Computed values

| compound | space group | case | theory | remark | result |
|---|---|---|---|---|---|
| ordered Ta0.75Nb0.25N | C2 | +3.38% shear strain between [010] and [100] | mBJ | - | hole mass (harmonic mean over directions) 0.222 m_e |
| Li6NbAsO8 | P2 | +1% uniaxial strain along [010] | RPBE | doubtful | hole mass (harmonic mean over directions) 1.931 m_e |
| BaCaTi2O6 | P4mm | - | MS2 | doubtful | hole mass (harmonic mean over directions) 1.587 m_e |
| TlAlF4 | I4/mcm | +1.5% biaxial strain in the (110) plane, other dimensions held | GGA-PBEsol | doubtful | hole mass (harmonic mean over directions) 1.284 m_e |
| Sr2HfTiO6 | I4/m | - | r2SCAN+rVV10 | doubtful | hole mass (harmonic mean over directions) 1.905 m_e |
| cuprous chromite | C2/m | - | PBEsol+U | doubtful | hole mass (harmonic mean over directions) 1.796 m_e |
| ordered W0.75Mo0.25Se2 | P-6m2 | -1% biaxial strain in the (0001) plane | PBE+D3(BJ) | - | hole mass (harmonic mean over directions) 0.951 m_e; energy relative to the unstrained cell 3.015 meV/atom; mean in-plane stress, positive in tension -2.392 GPa |
| Ba3HfSn2O9 | P4/mmm | +0.5% uniaxial strain along [110] | GGA-PBEsol | - | hole mass (harmonic mean over directions) 1.809 m_e; energy relative to the unstrained cell 0.214 meV/atom; uniaxial stress, positive in tension 1.202 GPa |